Simulation summary

compound  symmetry  method  volume [Å³/atom]
cubic Na₃LuO₃  Pm-3m  r2SCAN  14